With HSE06, we obtain for an Al_Ga-N_i pair in wurtzite gallium mononitride (P6_3mc) (most stable geometry for each charge state) (remark: not checked against measurements) a V_rel (q = -1, EF = VBM) of 9.2 Å^3, a V_rel (q = -1, EF = CBM) of 3.1 Å^3, a slope of defect formation energy vs. (001) biaxial tensile strain, charge state -1, Fermi level at VBM of -239 meV/%, a dE_f/dε for uniaxial stress ∥ [100] (ε > 0 in tension, q = -1, EF = E_VBM, min. over orientations) of -119 meV/% and a maximum strain derivative of the defect formation energy over orientations, uniaxial tension along [100], charge state -1, Fermi level at the VBM of -27 meV/%.
With DD-r2SCAN, we obtain for a Sb_Ga center in cubic gallium monophosphide (most stable geometry for each charge state) (remark: not checked against measurements) a V_rel (q = +1, EF = VBM) of 15.7 Å^3, a V_rel (q = +1, EF = CBM) of 12.8 Å^3, a slope of defect formation energy vs. (001) biaxial tensile strain, charge state +1, Fermi level at VBM of -102 meV/% and a dE_f/dε (uniaxial stress ∥ [110], tensile ε > 0, q = +1, EF = E_VBM) of -50 meV/%.